compound	system	method	remark	initial-state ΔE$_B$ of Zr 3d relative to the mean line in orthorhombic Hf$_{0.5}$Zr$_{0.5}$O$_2$ without the defect [eV]	final-state relaxation contribution to the Zr 3d binding energy shift relative to the average for atoms inside pristine orthorhombic Hf$_{0.5}$Zr$_{0.5}$O$_2$ [eV]
(100)-oriented orthorhombic Hf$_{0.5}$Zr$_{0.5}$O$_2$ on amorphous Al$_2$O$_3$	Zr atom (bonded to 6 O at 2.12 to 2.29 Å; 2.1 Å from the defect's centre; 1.4 Å into the orthorhombic Hf0.5Zr0.5O2 from the interface) at an O vacancy (charge -1; spin moment 1 μB; at the interface) in a stack	PBEsol ΔSCF on HSE06 geometries	atoms' shifts narrowly missed their lab check; one small model of the interface; the alloy is an ordered stand-in	-1.06	-0.73